At the r²SCAN+U level, Bi₂CoAlO₆ (R3) shows a stiffness coefficient c15 of -5.3 GPa.
According to DFT-r2SCAN, Lu(CH₃ON)₂(HCO₂)₃ (C2) has a stiffness coefficient c46 of 0.9 GPa.
At the r²SCAN+U and HSE06 level, CaLaCrTaO₆ (Pc) shows a stiffness coefficient c46 of -8.2 GPa.
At the DFT-r2SCAN level, RuSbAs (Pmn2₁) shows a stiffness coefficient c11 of 234 GPa, a stiffness coefficient c12 of 39.1 GPa, a stiffness coefficient c13 of 90.8 GPa, a stiffness coefficient c22 of 332 GPa, a stiffness coefficient c23 of 95.5 GPa and a stiffness coefficient c33 of 281 GPa.